DFT results

Mo((CH3)3CN)2Cl2 adsorbed on Mo(110) precovered with 11.4 Si per nm² (1.75 nm² cell) was studied in optB88-vdW//rev-vdW-DF2 (remark: the same calculation in rev-vdW-DF2 missed its lab check on clean surfaces; the surface itself rearranges; an adsorbed state may be short-lived), where its adsorption energy, with more negative values meaning stronger binding equals -2.55 eV.